DFT results

DD-PBE0 on HSE06 geometries run on baddeleyite-type hafnium oxide, substitutional Tc impurity at the Hf site, charge -1, spin 1, about C1 symmetry, nucleus: Hf with 7 O at 2.04 to 2.24 Å, 3.15 Å from the atom with the most spin finished: ∫(ρ↑ − ρ↓) dV over the atom's Voronoi cell = 0.002 electrons
HSE06 run on 4H-SiC (P6_3mc), F_C–Ge_Si center, 4H polytype, charge 0, spin 1/2, on the hexagonal site of Si and the quasi-cubic site of C, about C1 symmetry, nucleus: Si with 3 C at 1.83 to 1.85 Å and 1 Si at 2.65 Å, with the most spin finished: ∫(ρ↑ − ρ↓) dV over the atom's Voronoi cell = 0.369 electrons, l = 0 projected spin population in the atom's PAW sphere = 0.016 electrons, p-projected spin magnetization within the atom's PAW sphere = 0.159 electrons, d-orbital spin population in the atom's PAW sphere = 0.011 electrons